1. 4-atom tin nucleus on the clean α-Al₂O₃(0001) surface, lowest heaped or upright form: r²SCAN+rVV10 shortest Sn-Sn distance within the cluster 2.76 Å, shortest distance to a surface O atom 2.23 Å, net Bader charge on the cluster 0.09 e, net Hirshfeld spin moment on the cluster 0.0 μB, adhesion energy against the free cluster frozen in this shape (positive if bound) 3.20 eV